DFT results

r2SCAN-D4/SMD//B3LYP-D4 predicts that the aqueous cleavage of the Si-Si bond of Si(BH3⁻)(SiH3)(OH)-SiH3 (a cluster model of silicon with boron) by water (3 further explicit waters, in pure water, direct path with no adduct) (remark: this method missed its lab check) has a Gibbs free energy of activation ΔG‡ at 25 °C for the greatest climb from the reactants or any previously reached minimum of 113.3 kJ mol⁻¹ and a per-bond log10 TST rate (rate in s⁻¹) in water alone at T = 25 °C of -7.1.
r2SCAN-D4/SMD//B3LYP-D4 gives the aqueous cleavage of the Si-Ge bond of SiH(GeH3)2-GeH3 (a cluster model of SiGe) by water (3 further explicit waters, in pure water, associative path) (remark: this method missed its lab check; ωB97M-V's barriers for Ge and SiGe are far above those from measured etch rates) a Gibbs free energy of activation ΔG‡ at 25 °C for the greatest climb from the reactants or any previously reached minimum of 115.6 kJ mol⁻¹ and a per-bond log10 TST rate (rate in s⁻¹) in water alone at T = 25 °C of -7.5.
LC-ωPBE-D3(BJ)/SMD//B3LYP-D4 predicts that the aqueous-phase H2O2 oxidation of the Si(OH)3-SiH3 cluster model of Si at its Si-Si bond (stepwise oxidation mechanism, 3 additional explicit waters, etchant concentration 1 mol/L) (remark: this method missed its lab check) has a Gibbs free energy of activation ΔG‡ at 25 °C for the greatest climb from the reactants or any previously reached minimum of 125.7 kJ mol⁻¹ and a log₁₀(k_TST/s⁻¹) per bond (25 °C, [etchant] = 1 M) of -9.2.
r2SCAN-D4/SMD//B3LYP-D4 gives the aqueous cleavage of the Si-N bond of Si(NHSiH3)2(NH2)-NH2 (a cluster model of silicon nitride) by water (helped by H2PO4⁻) (3 further explicit waters, etchant at 1 mol/L, associative path) (remark: this method missed its lab check; ωB97M-V's Si-N barriers are far below those from measured etch rates) a Gibbs free energy of activation ΔG‡ at 25 °C for the greatest climb from the reactants or any previously reached minimum of 52.9 kJ mol⁻¹ and a log₁₀(k_TST/s⁻¹) per bond (25 °C, [etchant] = 1 M) of 3.5.
ωB97M-V/SMD//B3LYP-D4 gives the aqueous cleavage of the Si-N bond of Si(NH2)3-NHSiF3 (a cluster model of silicon nitride) by HF (3 further explicit waters, etchant at 1 mol/L, an alternative to the lowest path found, associative path) (remark: this method missed its lab check; ωB97M-V's Si-N barriers are far below those from measured etch rates) a Gibbs free energy of activation ΔG‡ at 25 °C for the greatest climb from the reactants or any previously reached minimum of 89.9 kJ mol⁻¹.
DLPNO-CCSD(T)/CBS//B3LYP-D4 plus ωB97M-V/SMD solvation predicts that the cleavage of the Si–Si bond in the Si cluster model SiH2(OH)-SiH2OH by aqueous OH⁻ (3 added explicit waters, c(etchant) = 1 mol/L, associative path instead of the lowest path located) (remark: this method missed its lab check) has a Gibbs free energy of activation ΔG‡ at 25 °C for the greatest climb from the reactants or any previously reached minimum of 58.0 kJ mol⁻¹.
PBE0-D3(BJ)/SMD//B3LYP-D4 predicts that aqueous Sc-O scission with the HF/H3O⁺ pair as the etchant (ScF2(H2O)-OSc(OH)2(H2O) cluster for Sc2O3) (etchant conc. 1 M, its parts pre-associated, 3 added explicit waters, alternate to the lowest path located, metal takes up the entering group first) (remark: this method missed its lab check; the metal has fewer neighbors than in many solids, so may react far more easily than its film; the metal may hold too few waters; ωB97M-V's barriers on metals are below measured ones; forms with a further bridge, which can be much lower, were left out) has a Gibbs free energy of activation ΔG‡ at 25 °C for the greatest climb from the reactants or any previously reached minimum of 37.3 kJ mol⁻¹.
r2SCAN-D4/SMD//B3LYP-D4 gives Si–Si bond cleavage in Si(GeH3)(SiH3)(OH)-SiH3 (SiGe cluster model) by H2O in aqueous solution (microsolvated by 3 additional waters, in pure water, associative channel, not the lowest located) (remark: this method missed its lab check) a Gibbs free energy of activation ΔG‡ at 25 °C for the greatest climb from the reactants or any previously reached minimum of 105.6 kJ mol⁻¹.
ωB97M-V/SMD//B3LYP-D4 predicts that the aqueous cleavage of the Si-O bond of Si(C2H5)(OH)2-OSiH3 (a cluster model of a low-k film or a silane's monolayer) by OH⁻ (1 M etchant, 3 more waters treated explicitly, associative channel) (remark: this method missed its lab check) has a Gibbs free energy of activation ΔG‡ at 25 °C for the greatest climb from the reactants or any previously reached minimum of 66.3 kJ mol⁻¹, a log₁₀(k_TST/s⁻¹) per bond (25 °C, [etchant] = 1 M) of 1.2 and a dilute-limit log k at 25 °C (k = second-order Eyring rate constant per bond in M⁻¹ s⁻¹) of 3.8.
ωB97M-V/C-PCM//B3LYP-D4 gives the aqueous cleavage of the Si-N bond of SiF2-NH in the ring SiF2NH(SiH2NH)2 (a cluster model of silicon nitride) by F⁻ (3 added explicit waters, c(etchant) = 1 mol/L, associative path instead of the lowest path located) (remark: this method missed its lab check; ωB97M-V's Si-N barriers are far below those from measured etch rates) a Gibbs free energy of activation ΔG‡ at 25 °C for the greatest climb from the reactants or any previously reached minimum of 65.8 kJ mol⁻¹.
r2SCAN-D4/SMD//B3LYP-D4 gives the hydrolysis of the Si–H bond of the silicon cluster model Si(SiH3)2F-H in water (associative mechanism, in pure water, 3 extra water molecules treated explicitly) (remark: this method missed its lab check) a Gibbs free energy of activation ΔG‡ at 25 °C for the greatest climb from the reactants or any previously reached minimum of 57.0 kJ mol⁻¹ and a per-bond log10 TST rate (rate in s⁻¹) in water alone at T = 25 °C of 2.8.
ωB97M-V/SMD//B3LYP-D4 gives the aqueous cleavage of the As-O bond of As(OH)2-OAs(OH)2 (a cluster model of the native oxide of a III-V compound of As) by acid hydrolysis with H3O⁺ (1 M etchant, 3 more waters treated explicitly, associative channel) (remark: this method missed its lab check; probably too high, as the hydronium must stay beside the bond) a Gibbs free energy of activation ΔG‡ at 25 °C for the greatest climb from the reactants or any previously reached minimum of 57.8 kJ mol⁻¹, a log₁₀(k_TST/s⁻¹) per bond (25 °C, [etchant] = 1 M) of 2.7 and a dilute-limit log k at 25 °C (k = second-order Eyring rate constant per bond in M⁻¹ s⁻¹) of 2.7.
ωB97M-V/SMD//B3LYP-D4 predicts that Sn–O bond cleavage in Sn(OH)3-OSn(OH)3 (SnO2 cluster model) by HF2⁻ and NH4⁺ in aqueous solution (3 more waters included explicitly, 1 mol dm⁻³ etchant with its components already associated, metal first takes up the new ligand) (remark: this method missed its lab check; the metal has fewer neighbors than in many solids, so may react far more easily than its film; the metal may hold too few waters; ωB97M-V's barriers on metals are below measured ones; forms with a further bridge, which can be much lower, were left out) has a Gibbs free energy of activation ΔG‡ at 25 °C for the greatest climb from the reactants or any previously reached minimum of 54.2 kJ mol⁻¹ and a common logarithm of the transition-state theory (TST) rate per bond per second with 1 molar pre-associated etchant at 25 °C of 3.3.
ωB97M-V/C-PCM//B3LYP-D4 predicts that the aqueous cleavage of the Hf-O bond of Hf(OH)3-OY(OH)2(H2O) (a cluster model of doped or mixed HfO2) by HF with H3O⁺ (3 more waters included explicitly, 1 mol dm⁻³ etchant with its components already associated, metal first takes up the new ligand) (remark: this method missed its lab check; the metal has fewer neighbors than in many solids, so may react far more easily than its film; the metal may hold too few waters; ωB97M-V's barriers on metals are below measured ones; forms with a further bridge, which can be much lower, were left out) has a Gibbs free energy of activation ΔG‡ at 25 °C for the greatest climb from the reactants or any previously reached minimum of 70.2 kJ mol⁻¹ and a common logarithm of the transition-state theory (TST) rate per bond per second with 1 molar pre-associated etchant at 25 °C of 0.5.
ωB97M-V/C-PCM//B3LYP-D4 gives the aqueous-phase water attack that cleaves the Si-O bond of a low-k carbon-doped oxide model (the Si(CH3)2(OH)-OSiH3 cluster) (associative mechanism, in pure water, 3 extra water molecules treated explicitly) (remark: this method missed its lab check) a Gibbs free energy of activation ΔG‡ at 25 °C for the greatest climb from the reactants or any previously reached minimum of 137.2 kJ mol⁻¹ and a per-bond log10 TST rate (rate in s⁻¹) in water alone at T = 25 °C of -11.2.
DLPNO-CCSD(T)/CBS//B3LYP-D4 plus ωB97M-V/SMD solvation gives the aqueous cleavage of the B-O bond of B(OH)2-OPO(OH)2 (a cluster model of borophosphosilicate glass) by water (3 further explicit waters, in pure water, associative path) (remark: this method missed its lab check) a Gibbs free energy of activation ΔG‡ at 25 °C for the greatest climb from the reactants or any previously reached minimum of 22.6 kJ mol⁻¹ and a per-bond log10 TST rate (rate in s⁻¹) in water alone at T = 25 °C of 8.8.